hexagonal MoP (10-10)/cubic C (100) stack by r²SCAN+rVV10 with HSE06 band edges (remark: this method failed a lab check: a barrier's change between two metals on one substrate) → Φ_Bn 4.00 eV, Φ_Bp 1.30 eV
tetragonal InGaP2 (100) [zincblende (110)] grown on cubic InP (110) by r²SCAN+rVV10 (remark: not checked against measurements) → valence band offset ΔE_v (positive if lower in InP) 0.00 eV, conduction band offset ΔE_c (positive if lower in InP) 0.33 eV
cubic MgAl2O4 (110)/cubic ZnSe (110) junction by r²SCAN+rVV10 → ideal work of separation 0.99 J/m^2, shortest nearest-neighbour distance across the interface 1.97 Å, interfacial dipole -0.96 eV
Sc3CoC4/AlAs (001) interface by r²SCAN with HSE06 band edges (remark: this method failed its lab check) → Φ_Bn 0.60 eV, Φ_Bp 1.39 eV
H in an interstitial site at the interface between Ti5Si3(10-11) and the Si(001) substrate, 1.69×10¹⁴ cm⁻² by r²SCAN (remark: the contact is strongly strained; an idealized interface; this method failed its lab check) → segregation energy relative to bulk silicon -2.37 eV, energy of segregation to the interface from within Ti5Si3 -0.04 eV, solute partitioning energy from silicon into Ti5Si3 -2.33 eV
ZrSSe on In2Se3-up by HSE06 with r²SCAN's spin-orbit shift → theoretical band gap E_g of In2Se3-up 1.504 eV, theoretical band gap E_g of ZrSSe 1.376 eV
cubic KNiF3 (100)/orthorhombic BaTiO3 (100) junction by r²SCAN+rVV10 → ideal work of separation 2.26 J/m^2, shortest nearest-neighbour distance across the interface 1.97 Å, interfacial dipole 2.09 eV
hexagonal C (0001)/monoclinic Ta2O5 (100) junction by r²SCAN+rVV10 → shortest nearest-neighbour distance across the interface 2.83 Å, interfacial dipole -0.41 eV
I-42d CdSnAs2(110) on F-43m AlSb(110) by r²SCAN+rVV10 → work of separation W_sep 1.47 J/m^2, smallest atom-to-atom distance between the two slabs 2.43 Å, interfacial dipole 0.02 eV
orthorhombic Bi2Al4O9 (001) grown on orthorhombic LaAsTe (001) by r²SCAN+rVV10 with HSE06 band edges → valence band offset ΔE_v (positive if lower in LaAsTe) -2.61 eV, conduction band offset ΔE_c (positive if lower in LaAsTe) 0.80 eV
TiAl(101) on V-ended V2AlC(0001) (211 MAX structure) by r²SCAN+rVV10 → ideal work of separation 4.48 J/m^2, work of adhesion W_ad (at most 2γ_metal) 4.09 J/m^2, contact angle (CA) 0 degrees, interface spacing 2.22 Å
a-Tb0.7B0.3O1.5/GaN insulator-semiconductor interface by r²SCAN (remark: a learned potential made the glass) → insulator mass density ρ 6.713 g cm⁻³, gate dielectric optical permittivity ε_opt 3.435
Ru (0001)/anatase-structured TiO2 (001) interface by r²SCAN+rVV10 (remark: this method failed a lab check: a work of adhesion's change between two substrates) → ideal work of separation 1.54 J/m^2, work of adhesion W_ad (at most 2γ_metal) 1.54 J/m^2, contact angle (CA) 122 degrees
P42/nmc HfO2(001) on Pm-3m Mg3NF3(100) by r²SCAN+rVV10 with HSE06 band edges → valence band offset ΔE_v (positive if lower in Mg3NF3) -2.55 eV, conduction band offset ΔE_c (positive if lower in Mg3NF3) -1.72 eV
cubic AlP (110) grown on cubic Si (110) by r²SCAN+rVV10 with dielectric-dependent hybrid r²SCAN band edges → valence band offset ΔE_v (positive if lower in Si) -1.28 eV [measured: the interface of AlP with Si: valence band offset 1.35 eV (Si's edge is the higher)]
tetragonal ZrH2 (101)/monoclinic InGa3N4 (010) [wurtzite (11-20)] stack by r²SCAN+rVV10 with HSE06 band edges (remark: this method failed a lab check: a barrier's change between two metals on one substrate) → Φ_Bn 0.28 eV, Φ_Bp 1.91 eV
cubic Fe (110)/orthorhombic Cu2ZnSiS4 (010) junction by r²SCAN+rVV10 (remark: this method failed a lab check: work of separation) → ideal work of separation 1.58 J/m^2
Cr(110) on ZrO2(110) (polar orthorhombic hafnia structure) by r²SCAN+rVV10 with HSE06 band edges → Φ_Bn 1.36 eV
Ho/AlN (0001) interface by r²SCAN with HSE06 band edges (remark: this method failed its lab check; 4f levels left out) → Φ_Bn 1.47 eV, Φ_Bp 4.14 eV
Li on H-terminated diamond(001) by r²SCAN → energy per unit interface area 0.65 J/m^2
hexagonal In2Se3 (10-10) grown on cubic AgBr (110) by r²SCAN+rVV10 with HSE06 band edges → valence band offset ΔE_v (positive if lower in AgBr) 0.09 eV, conduction band offset ΔE_c (positive if lower in AgBr) 0.01 eV
Fm-3m Mg2Ge(110) on Ia-3 La2O3(110) by r²SCAN+rVV10 → ideal work of separation 1.28 J/m^2, shortest nearest-neighbour distance across the interface 1.89 Å, interfacial dipole 2.53 eV
tetragonal SrWO4 (101)/cubic HfO2 (110) junction by r²SCAN+rVV10 → ideal work of separation 1.20 J/m^2, shortest nearest-neighbour distance across the interface 2.16 Å, interfacial dipole -1.08 eV
rhombohedral CrGeTe3 (0001)/cubic Cs2PtCl6 (111) junction by r²SCAN+rVV10 → ideal work of separation 0.20 J/m^2, shortest nearest-neighbour distance across the interface 3.77 Å, interfacial dipole 0.29 eV